Simulation summary

* GaB2NSb2 [P3m1]: TASK electronic density of states near the Fermi level (within about 0.2 eV) 0.064 states/eV per atom